r2SCAN+U+rVV10 shifted to the HSE06 gap gives NaIn2CrCl6 (P2_1/c) a refractive index at long wavelengths of 2.03, an electronic permittivity of 4.13, a refractive index at 589 nm of 2.11, a birefringence at long wavelengths of 0.008, a birefringence at 589 nm of 0.008 and an onset of direct absorption at 1 per μm of 2.82 eV.
r2SCAN+rVV10 predicts that YAs3S6 (P21/m) has a calculated least direct gap of 0.84 eV.
r2SCAN predicts that Hf2ZrC2 (R-3m) has an interband ε2 (0.5 eV) of 21, an interband ε2 (0.75 eV) of 35, an interband ε2 (1 eV) of 25, an interband ε2 (1.25 eV) of 15, an interband ε2 (1.5 eV) of 11 and an interband ε2 (2 eV) of 15.
r2SCAN+rVV10 gives C6H8Cu2Mo3N6O10 (P-1) a bulk modulus of 29 GPa.